Computed values

RhKF$_{6}$ (space group R$\bar{3}$, no. 148), P = 20 GPa by DFT-r2SCAN => volume per atom 10.4 Å³ per atom
PbCd2SeTe2 (space group Cm) by DFT (LDA) => volume per atom 34.2 Å³ per atom
Cs2SCl4IBr (space group I4mm) by PET-MAD-S 1.6 (machine-learned potential) => volume per atom 33.0 Å³ per atom
NbTa$_{2}$AsP$_{2}$ (space group Amm2, no. 38), ε_[001] = -2%, uniaxial by DFT-HSE06 => volume per atom 16.0 Å³ per atom